amorphous In-Zn-O with In:Zn = 1:1, In atom (neighbours O at 2.07, 2.11, 2.13, 2.16 and 2.39 Å; H at 2.43 Å; nearest metal Zn at 2.99 Å; 2.43 Å from the defect) at interstitial H (charge 0; as H on metal; nearest metals Zn at 1.7 Å, In at 2.1 Å, In at 2.4 Å, In at 3.0 Å and In at 3.3 Å) / r²SCAN (remark: a learned potential made the glass; the structure isn't a minimum in HSE06; this method's Ga and In couplings were 30 to 70% too small in two measured radicals; the isotropic part lacks core polarization; this form is never the stable one in HSE06) / isotropic ¹¹⁵In hyperfine coupling: -67.9 MHz / principal ¹¹⁵In hyperfine value (smallest in size): -65.7 MHz / principal ¹¹⁵In hyperfine value (middle in size): -67.1 MHz / principal ¹¹⁵In hyperfine value (largest in size): -70.9 MHz
amorphous InGaZnO₄ quenched at 270 K/ps, In atom (neighbours O at 2.07, 2.10, 2.15 and 2.29 Å; nearest metal Zn at 3.16 Å; 2.15 Å from the defect) with the most spin in its sphere at an O vacancy (charge +1; the missing O was bonded to 2 In and 1 Zn; nearest metals Zn at 1.9 Å, In at 2.2 Å, In at 2.5 Å, Zn at 2.8 Å and Zn at 3.1 Å) / HSE06 on r2SCAN geometries (remark: not checked against measurements; a learned potential made the glass; this method's Ga and In couplings were 30 to 70% too small in two measured radicals; the isotropic part lacks core polarization; this form is never the stable one in HSE06) / isotropic ¹¹⁵In hyperfine coupling: 3183 MHz / principal ¹¹⁵In hyperfine value (smallest in size): 3107 MHz / principal ¹¹⁵In hyperfine value (middle in size): 3109 MHz / principal ¹¹⁵In hyperfine value (largest in size): 3335 MHz
amorphous In-Ga-Zn oxide (In:Ga:Zn = 5:1:6), In atom (neighbours O at 2.07, 2.14, 2.19, 2.21, 2.22 and 2.42 Å; nearest metal Zn at 2.93 Å; 5.64 Å from the defect) at an O vacancy (charge +1; the missing O was bonded to 2 In and 2 Zn; nearest metals In at 2.0 Å, Zn at 2.1 Å, In at 2.2 Å, Zn at 2.6 Å and Ga at 3.6 Å) / LAK on r2SCAN geometries (remark: not checked against measurements; a learned potential made the glass; the isotropic part lacks core polarization; this form is never the stable one in HSE06) / isotropic ¹¹⁵In hyperfine coupling: 33.9 MHz / principal ¹¹⁵In hyperfine value (smallest in size): 30.8 MHz / principal ¹¹⁵In hyperfine value (middle in size): 31.1 MHz / principal ¹¹⁵In hyperfine value (largest in size): 39.8 MHz
amorphous In-Ga-O with In:Ga = 2:1, In atom (neighbours O at 2.06, 2.12 and 2.12 Å; nearest metal In at 3.26 Å; 3.37 Å from the defect) with the most spin in its sphere at an O vacancy holding one H (charge 0; as H on metal; the missing O was bonded to 2 In and 1 Ga; nearest metals Ga at 1.9 Å, In at 2.2 Å, In at 2.3 Å, In at 3.4 Å and In at 3.5 Å) / LAK on r2SCAN geometries (remark: not checked against measurements; a learned potential made the glass; the isotropic part lacks core polarization; this form is never the stable one in HSE06) / isotropic ¹¹⁵In hyperfine coupling: 5660 MHz / principal ¹¹⁵In hyperfine value (smallest in size): 5553 MHz / principal ¹¹⁵In hyperfine value (middle in size): 5558 MHz / principal ¹¹⁵In hyperfine value (largest in size): 5868 MHz
amorphous In-Ga-Zn-O (In:Ga:Zn = 1:3:6), In atom (neighbours O at 2.09, 2.09, 2.13, 2.23 and 2.40 Å; nearest metal Zn at 3.02 Å; 5.68 Å from the defect) at an O vacancy (charge +1; the missing O was bonded to 1 Ga and 2 Zn; nearest metals Zn at 1.8 Å, Ga at 1.8 Å, Ga at 2.8 Å, Zn at 2.9 Å and Zn at 3.4 Å) / LAK on r2SCAN geometries (remark: not checked against measurements; a learned potential made the glass; it may ionize in a larger cell; the isotropic part lacks core polarization; this form is never the stable one in HSE06) / isotropic ¹¹⁵In hyperfine coupling: 48.6 MHz / principal ¹¹⁵In hyperfine value (smallest in size): 48.0 MHz / principal ¹¹⁵In hyperfine value (middle in size): 48.1 MHz / principal ¹¹⁵In hyperfine value (largest in size): 49.6 MHz
amorphous In-Ga-O with In:Ga = 1:1, In atom (neighbours O at 2.13, 2.13, 2.21, 2.21 and 2.30 Å; nearest metal Ga at 3.12 Å; 4.55 Å from the defect) at an O vacancy (charge +1; the missing O was bonded to 3 Ga; nearest metals Ga at 1.8 Å, Ga at 2.5 Å, Ga at 2.7 Å, In at 3.0 Å and Ga at 3.3 Å) / LAK on r2SCAN geometries (remark: not checked against measurements; a learned potential made the glass; it may ionize in a larger cell; the isotropic part lacks core polarization; this form is never the stable one in HSE06) / isotropic ¹¹⁵In hyperfine coupling: 116 MHz / principal ¹¹⁵In hyperfine value (smallest in size): 115 MHz / principal ¹¹⁵In hyperfine value (middle in size): 115 MHz / principal ¹¹⁵In hyperfine value (largest in size): 118 MHz
amorphous In-Ga-Zn-O (In:Ga:Zn = 5:1:3), In atom (neighbours O at 2.14, 2.18, 2.18, 2.20 and 2.20 Å; nearest metal In at 3.26 Å; 4.83 Å from the defect) at an O vacancy (charge +1; the missing O was bonded to 2 In, 1 Ga and 1 Zn; nearest metals Ga at 2.1 Å, In at 2.2 Å, In at 2.5 Å, Zn at 2.5 Å and In at 3.5 Å) / r²SCAN (remark: not checked against measurements; a learned potential made the glass; the structure isn't a minimum in HSE06; it may ionize in a larger cell; this method's Ga and In couplings were 30 to 70% too small in two measured radicals; the isotropic part lacks core polarization; this form is never the stable one in HSE06) / isotropic ¹¹⁵In hyperfine coupling: 145 MHz / principal ¹¹⁵In hyperfine value (smallest in size): 143 MHz / principal ¹¹⁵In hyperfine value (middle in size): 143 MHz / principal ¹¹⁵In hyperfine value (largest in size): 148 MHz
amorphous In-Zn-O with In:Zn = 1:3, In atom (neighbours O at 2.19, 2.19, 2.20, 2.21, 2.29 and 2.30 Å; nearest metal Zn at 2.85 Å; 3.41 Å from the defect) at interstitial H (charge 0; as H on metal; nearest metals Zn at 1.9 Å, Zn at 2.2 Å, Zn at 2.7 Å, Zn at 2.7 Å and Zn at 2.9 Å) / r²SCAN (remark: a learned potential made the glass; this method's Ga and In couplings were 30 to 70% too small in two measured radicals; the isotropic part lacks core polarization; this form is never the stable one in HSE06) / isotropic ¹¹⁵In hyperfine coupling: -47.3 MHz / principal ¹¹⁵In hyperfine value (smallest in size): -46.3 MHz / principal ¹¹⁵In hyperfine value (middle in size): -47.3 MHz / principal ¹¹⁵In hyperfine value (largest in size): -48.2 MHz
amorphous In-Ga-Zn oxide (In:Ga:Zn = 1:3:2), In atom (neighbours O at 2.08, 2.13 and 2.13 Å; nearest metal Ga at 3.01 Å; 1.65 Å from the defect) with the most spin in its sphere at an O vacancy (charge +1; the missing O was bonded to 2 In, 1 Ga and 1 Zn; nearest metals In at 1.7 Å, Ga at 1.8 Å, Zn at 2.6 Å, In at 2.6 Å and Ga at 3.7 Å) / HSE06 on r2SCAN geometries (remark: not checked against measurements; a learned potential made the glass; this method's Ga and In couplings were 30 to 70% too small in two measured radicals; the isotropic part lacks core polarization; this form is never the stable one in HSE06) / isotropic ¹¹⁵In hyperfine coupling: 3175 MHz / principal ¹¹⁵In hyperfine value (smallest in size): 3074 MHz / principal ¹¹⁵In hyperfine value (middle in size): 3080 MHz / principal ¹¹⁵In hyperfine value (largest in size): 3370 MHz
amorphous In-Ga-Zn-O (In:Ga:Zn = 2:3:1), In atom (neighbours O at 2.10, 2.12, 2.19, 2.23, 2.26 and 2.38 Å; nearest metal Ga at 2.98 Å; 4.91 Å from the defect) at an O vacancy (charge +1; the missing O was bonded to 2 Ga and 1 Zn; nearest metals Ga at 1.8 Å, Zn at 2.0 Å, In at 2.5 Å, Ga at 3.0 Å and Zn at 3.2 Å) / r²SCAN (remark: not checked against measurements; a learned potential made the glass; it may ionize in a larger cell; this method's Ga and In couplings were 30 to 70% too small in two measured radicals; the isotropic part lacks core polarization; this form is never the stable one in HSE06) / isotropic ¹¹⁵In hyperfine coupling: 217 MHz / principal ¹¹⁵In hyperfine value (smallest in size): 214 MHz / principal ¹¹⁵In hyperfine value (middle in size): 215 MHz / principal ¹¹⁵In hyperfine value (largest in size): 222 MHz
amorphous In-Ga oxide (In:Ga = 1:5), In atom (neighbours O at 2.10, 2.13, 2.14, 2.24 and 2.58 Å; nearest metal Ga at 3.12 Å; 3.55 Å from the defect) with the most spin in its sphere at an O vacancy holding one H (charge 0; as H on metal; the missing O was bonded to 3 Ga; nearest metals Ga at 1.7 Å, Ga at 1.8 Å, Ga at 2.2 Å, Ga at 3.4 Å and Ga at 3.5 Å) / LAK on r2SCAN geometries (remark: not checked against measurements; a learned potential made the glass; it may ionize in a larger cell; the isotropic part lacks core polarization; this form is never the stable one in HSE06) / isotropic ¹¹⁵In hyperfine coupling: 3289 MHz / principal ¹¹⁵In hyperfine value (smallest in size): 3230 MHz / principal ¹¹⁵In hyperfine value (middle in size): 3232 MHz / principal ¹¹⁵In hyperfine value (largest in size): 3405 MHz
amorphous In-Ga-Zn oxide (In:Ga:Zn = 1:2:1), In atom (neighbours O at 2.06, 2.12, 2.15, 2.20 and 2.23 Å; nearest metal Ga at 2.99 Å; 4.3 Å from the defect) at an O vacancy (charge +1; the missing O was bonded to 2 In, 1 Ga and 1 Zn; nearest metals Zn at 2.1 Å, In at 2.2 Å, In at 2.3 Å, Ga at 2.5 Å and In at 3.3 Å) / LAK on r2SCAN geometries (remark: not checked against measurements; a learned potential made the glass; the isotropic part lacks core polarization; this form is never the stable one in HSE06) / isotropic ¹¹⁵In hyperfine coupling: 139 MHz / principal ¹¹⁵In hyperfine value (smallest in size): 137 MHz / principal ¹¹⁵In hyperfine value (middle in size): 138 MHz / principal ¹¹⁵In hyperfine value (largest in size): 142 MHz
amorphous In-Ga-Zn-O (In:Ga:Zn = 1:1:4), In atom (neighbours O at 2.11, 2.12, 2.13, 2.25 and 2.25 Å; nearest metal Ga at 3.25 Å; 4.98 Å from the defect) at an O vacancy (charge +1; the missing O was bonded to 4 Zn; nearest metals Zn at 1.9 Å, Zn at 1.9 Å, Zn at 2.7 Å, Zn at 2.7 Å and Zn at 3.4 Å) / r²SCAN (remark: not checked against measurements; a learned potential made the glass; it may ionize in a larger cell; this method's Ga and In couplings were 30 to 70% too small in two measured radicals; the isotropic part lacks core polarization; this form is never the stable one in HSE06) / isotropic ¹¹⁵In hyperfine coupling: 98.0 MHz / principal ¹¹⁵In hyperfine value (smallest in size): 97.0 MHz / principal ¹¹⁵In hyperfine value (middle in size): 97.0 MHz / principal ¹¹⁵In hyperfine value (largest in size): 102 MHz
amorphous In-Ga-Zn-O (In:Ga:Zn = 3:1:2), In atom (neighbours O at 2.12, 2.16, 2.19, 2.19, 2.32 and 2.37 Å; nearest metal Zn at 2.97 Å; 5.64 Å from the defect) at an O vacancy (charge +1; the missing O was bonded to 1 In, 1 Ga and 2 Zn; nearest metals Ga at 1.9 Å, Zn at 2.0 Å, Zn at 2.4 Å, In at 2.6 Å and In at 3.4 Å) / LAK on r2SCAN geometries (remark: not checked against measurements; a learned potential made the glass; the isotropic part lacks core polarization; this form is never the stable one in HSE06) / isotropic ¹¹⁵In hyperfine coupling: 43.2 MHz / principal ¹¹⁵In hyperfine value (smallest in size): 40.7 MHz / principal ¹¹⁵In hyperfine value (middle in size): 41.2 MHz / principal ¹¹⁵In hyperfine value (largest in size): 47.6 MHz
amorphous In-Ga-Zn-O (In:Ga:Zn = 2:1:2), In atom (neighbours O at 2.04, 2.07, 2.09, 2.13 and 2.39 Å; nearest metal Zn at 3.04 Å; 4.72 Å from the defect) at an O vacancy (charge +1; the missing O was bonded to 1 In and 2 Ga; nearest metals Ga at 1.6 Å, Ga at 2.0 Å, In at 2.5 Å, Zn at 3.4 Å and Zn at 3.5 Å) / HSE06 on r2SCAN geometries (remark: not checked against measurements; a learned potential made the glass; the structure isn't a minimum in HSE06; it may ionize in a larger cell; this method's Ga and In couplings were 30 to 70% too small in two measured radicals; the isotropic part lacks core polarization; this form is never the stable one in HSE06) / isotropic ¹¹⁵In hyperfine coupling: 36.5 MHz / principal ¹¹⁵In hyperfine value (smallest in size): 35.5 MHz / principal ¹¹⁵In hyperfine value (middle in size): 35.8 MHz / principal ¹¹⁵In hyperfine value (largest in size): 38.2 MHz
amorphous In-Ga oxide (In:Ga = 1:2), In atom (neighbours O at 2.12, 2.13, 2.15, 2.16 and 2.22 Å; nearest metal Ga at 3.15 Å; 4.81 Å from the defect) at an O vacancy (charge +1; the missing O was bonded to 2 Ga; nearest metals Ga at 1.7 Å, Ga at 1.9 Å, Ga at 2.6 Å, In at 3.3 Å and In at 3.6 Å) / r²SCAN (remark: not checked against measurements; a learned potential made the glass; this method's Ga and In couplings were 30 to 70% too small in two measured radicals; the isotropic part lacks core polarization; this form is never the stable one in HSE06) / isotropic ¹¹⁵In hyperfine coupling: 128 MHz / principal ¹¹⁵In hyperfine value (smallest in size): 121 MHz / principal ¹¹⁵In hyperfine value (middle in size): 122 MHz / principal ¹¹⁵In hyperfine value (largest in size): 141 MHz
amorphous In-Ga-Zn oxide (In:Ga:Zn = 4:1:1), In atom (neighbours O at 2.02, 2.12, 2.25 and 2.43 Å; H at 1.80 Å; nearest metal In at 3.27 Å; 1.8 Å from the defect) at an O vacancy holding one H (charge 0; as H on metal; the missing O was bonded to 3 In and 1 Ga; nearest metals In at 2.1 Å, In at 2.4 Å, Ga at 2.6 Å, In at 3.0 Å and In at 3.0 Å) / r²SCAN (remark: not checked against measurements; a learned potential made the glass; this method's Ga and In couplings were 30 to 70% too small in two measured radicals; the isotropic part lacks core polarization; this form is never the stable one in HSE06) / isotropic ¹¹⁵In hyperfine coupling: 124 MHz / principal ¹¹⁵In hyperfine value (smallest in size): 117 MHz / principal ¹¹⁵In hyperfine value (middle in size): 117 MHz / principal ¹¹⁵In hyperfine value (largest in size): 138 MHz
amorphous In-Ga-Zn oxide (In:Ga:Zn = 10:1:1), In atom (neighbours O at 2.04, 2.05 and 2.09 Å; nearest metal Ga at 3.31 Å; 1.66 Å from the defect) with the most spin in its sphere at an O vacancy (charge +1; the missing O was bonded to 3 In; nearest metals In at 1.7 Å, In at 2.2 Å, In at 2.3 Å, In at 3.2 Å and In at 3.6 Å) / HSE06 on r2SCAN geometries (remark: not checked against measurements; a learned potential made the glass; this method's Ga and In couplings were 30 to 70% too small in two measured radicals; the isotropic part lacks core polarization; this form is never the stable one in HSE06) / isotropic ¹¹⁵In hyperfine coupling: 3597 MHz / principal ¹¹⁵In hyperfine value (smallest in size): 3489 MHz / principal ¹¹⁵In hyperfine value (middle in size): 3492 MHz / principal ¹¹⁵In hyperfine value (largest in size): 3809 MHz
amorphous In-Zn-O with In:Zn = 2:1, In atom (neighbours O at 2.12, 2.14, 2.16 and 2.17 Å; nearest metal In at 3.04 Å; 4.9 Å from the defect) with the most spin in its sphere at an O vacancy holding one H (charge 0; as H on metal; the missing O was bonded to 4 In; nearest metals In at 2.0 Å, In at 2.2 Å, In at 2.2 Å, In at 2.7 Å and Zn at 3.6 Å) / LAK on r2SCAN geometries (remark: not checked against measurements; a learned potential made the glass; it may ionize in a larger cell; the isotropic part lacks core polarization; this form is never the stable one in HSE06) / isotropic ¹¹⁵In hyperfine coupling: 2101 MHz / principal ¹¹⁵In hyperfine value (smallest in size): 2038 MHz / principal ¹¹⁵In hyperfine value (middle in size): 2039 MHz / principal ¹¹⁵In hyperfine value (largest in size): 2226 MHz
amorphous In-Ga-O with In:Ga = 3:1, In atom (neighbours O at 2.11, 2.11, 2.17, 2.17 and 2.24 Å; nearest metal In at 3.09 Å; 2.2 Å from the defect) at an O vacancy (charge +1; the missing O was bonded to 4 In; nearest metals In at 2.0 Å, In at 2.2 Å, In at 2.3 Å, In at 3.0 Å and Ga at 3.2 Å) / LAK on r2SCAN geometries (remark: not checked against measurements; a learned potential made the glass; it may ionize in a larger cell; the isotropic part lacks core polarization; this form is never the stable one in HSE06) / isotropic ¹¹⁵In hyperfine coupling: 332 MHz / principal ¹¹⁵In hyperfine value (smallest in size): 316 MHz / principal ¹¹⁵In hyperfine value (middle in size): 317 MHz / principal ¹¹⁵In hyperfine value (largest in size): 361 MHz
amorphous In-Zn oxide (In:Zn = 1:2), In atom (neighbours O at 2.06, 2.23, 2.23, 2.25, 2.26 and 2.38 Å; nearest metal Zn at 3.00 Å; 2.68 Å from the defect) at interstitial H (charge 0; as H on metal; nearest metals Zn at 1.7 Å, Zn at 1.8 Å, In at 2.3 Å, In at 2.7 Å and Zn at 3.5 Å) / HSE06 on r2SCAN geometries (remark: a learned potential made the glass; this method's Ga and In couplings were 30 to 70% too small in two measured radicals; the isotropic part lacks core polarization; this form is never the stable one in HSE06) / isotropic ¹¹⁵In hyperfine coupling: -46.3 MHz / principal ¹¹⁵In hyperfine value (smallest in size): -45.5 MHz / principal ¹¹⁵In hyperfine value (middle in size): -46.2 MHz / principal ¹¹⁵In hyperfine value (largest in size): -47.2 MHz
amorphous In-Ga-Zn-O (In:Ga:Zn = 1:1:2), In atom (neighbours O at 2.05, 2.05, 2.13, 2.30 and 2.61 Å; nearest metal Zn at 3.15 Å; 6.39 Å from the defect) at an O vacancy holding one H (charge 0; as H on metal; the missing O was bonded to 1 Ga and 2 Zn; nearest metals Ga at 1.8 Å, Zn at 2.1 Å, Zn at 2.7 Å, Zn at 2.8 Å and Zn at 3.7 Å) / r²SCAN (remark: not checked against measurements; a learned potential made the glass; it may ionize in a larger cell; this method's Ga and In couplings were 30 to 70% too small in two measured radicals; the isotropic part lacks core polarization; this form is never the stable one in HSE06) / isotropic ¹¹⁵In hyperfine coupling: 102 MHz / principal ¹¹⁵In hyperfine value (smallest in size): 101 MHz / principal ¹¹⁵In hyperfine value (middle in size): 102 MHz / principal ¹¹⁵In hyperfine value (largest in size): 104 MHz
amorphous In-Ga-Zn-O (In:Ga:Zn = 3:2:1), In atom (neighbours O at 2.09, 2.09, 2.13, 2.13 and 2.38 Å; nearest metal Ga at 3.03 Å; 2.26 Å from the defect) at an O vacancy (charge +1; the missing O was bonded to 3 In and 1 Ga; nearest metals In at 1.9 Å, In at 2.3 Å, In at 2.5 Å, Ga at 2.8 Å and In at 3.8 Å) / r²SCAN (remark: not checked against measurements; a learned potential made the glass; it may ionize in a larger cell; this method's Ga and In couplings were 30 to 70% too small in two measured radicals; the isotropic part lacks core polarization; this form is never the stable one in HSE06) / isotropic ¹¹⁵In hyperfine coupling: 565 MHz / principal ¹¹⁵In hyperfine value (smallest in size): 549 MHz / principal ¹¹⁵In hyperfine value (middle in size): 550 MHz / principal ¹¹⁵In hyperfine value (largest in size): 597 MHz
amorphous In-Ga-Zn-O (In:Ga:Zn = 3:1:1), In atom (neighbours O at 2.08, 2.13, 2.14 and 2.15 Å; nearest metal Ga at 3.08 Å; 1.92 Å from the defect) at an O vacancy (charge +1; the missing O was bonded to 4 In; nearest metals In at 1.9 Å, In at 2.1 Å, In at 2.3 Å, In at 2.8 Å and Zn at 3.8 Å) / LAK on r2SCAN geometries (remark: not checked against measurements; a learned potential made the glass; the structure isn't a minimum in HSE06; the isotropic part lacks core polarization; this form is never the stable one in HSE06) / isotropic ¹¹⁵In hyperfine coupling: 835 MHz / principal ¹¹⁵In hyperfine value (smallest in size): 792 MHz / principal ¹¹⁵In hyperfine value (middle in size): 794 MHz / principal ¹¹⁵In hyperfine value (largest in size): 920 MHz
amorphous In-Zn-O with In:Zn = 5:1, In atom (neighbours O at 2.01, 2.19, 2.19, 2.20 and 2.47 Å; H at 1.95 Å; nearest metal Zn at 2.96 Å; 1.95 Å from the defect) at an O vacancy holding two H (charge +1; as two H on metals; the missing O was bonded to 4 In and 1 Zn; nearest metals Zn at 1.9 Å, In at 2.4 Å, In at 2.6 Å, In at 2.8 Å and In at 2.8 Å) / HSE06 on r2SCAN geometries (remark: a learned potential made the glass; the structure isn't a minimum in HSE06; this method's Ga and In couplings were 30 to 70% too small in two measured radicals; the isotropic part lacks core polarization; this form is never the stable one in HSE06) / isotropic ¹¹⁵In hyperfine coupling: 266 MHz / principal ¹¹⁵In hyperfine value (smallest in size): 240 MHz / principal ¹¹⁵In hyperfine value (middle in size): 242 MHz / principal ¹¹⁵In hyperfine value (largest in size): 316 MHz
amorphous In-Zn-O with In:Zn = 1:5, In atom (neighbours O at 2.13, 2.15, 2.17, 2.23, 2.32 and 2.36 Å; nearest metal Zn at 3.15 Å; 5.19 Å from the defect) at an O vacancy holding one H (charge 0; as H on metal; the missing O was bonded to 1 In and 2 Zn; nearest metals In at 1.7 Å, Zn at 2.2 Å, Zn at 2.5 Å, Zn at 2.6 Å and Zn at 3.1 Å) / r²SCAN (remark: not checked against measurements; a learned potential made the glass; this method's Ga and In couplings were 30 to 70% too small in two measured radicals; the isotropic part lacks core polarization; this form is never the stable one in HSE06) / isotropic ¹¹⁵In hyperfine coupling: -19.7 MHz / principal ¹¹⁵In hyperfine value (smallest in size): -18.1 MHz / principal ¹¹⁵In hyperfine value (middle in size): -20.3 MHz / principal ¹¹⁵In hyperfine value (largest in size): -20.6 MHz
amorphous In-Ga-Zn-O (In:Ga:Zn = 2:1:1), In atom (neighbours O at 2.03, 2.12, 2.15, 2.16 and 2.47 Å; nearest metal Ga at 3.10 Å; 2.49 Å from the defect) at an O vacancy (charge +1; the missing O was bonded to 3 In and 1 Zn; nearest metals In at 1.4 Å, In at 2.5 Å, In at 2.6 Å, Zn at 2.6 Å and Zn at 3.6 Å) / r²SCAN (remark: not checked against measurements; a learned potential made the glass; it may ionize in a larger cell; this method's Ga and In couplings were 30 to 70% too small in two measured radicals; the isotropic part lacks core polarization; this form is never the stable one in HSE06) / isotropic ¹¹⁵In hyperfine coupling: 453 MHz / principal ¹¹⁵In hyperfine value (smallest in size): 445 MHz / principal ¹¹⁵In hyperfine value (middle in size): 446 MHz / principal ¹¹⁵In hyperfine value (largest in size): 469 MHz
amorphous In-Ga-Zn-O (In:Ga:Zn = 4:2:3), In atom (neighbours O at 2.06, 2.13, 2.20, 2.26 and 2.33 Å; nearest metal Zn at 3.05 Å; 2.18 Å from the defect) with the most spin in its sphere at an O vacancy (charge +1; the missing O was bonded to 4 In; nearest metals In at 2.2 Å, In at 2.3 Å, In at 2.4 Å, In at 2.5 Å and In at 3.2 Å) / HSE06 on r2SCAN geometries (remark: not checked against measurements; a learned potential made the glass; it may ionize in a larger cell; this method's Ga and In couplings were 30 to 70% too small in two measured radicals; the isotropic part lacks core polarization; this form is never the stable one in HSE06) / isotropic ¹¹⁵In hyperfine coupling: 1404 MHz / principal ¹¹⁵In hyperfine value (smallest in size): 1376 MHz / principal ¹¹⁵In hyperfine value (middle in size): 1377 MHz / principal ¹¹⁵In hyperfine value (largest in size): 1458 MHz